Calculated properties

crystal  case  theory  work function [eV]
Pd  (10-10) slab, about 9 Å thick, with platinum in place of the outermost palladium  PBE  5.78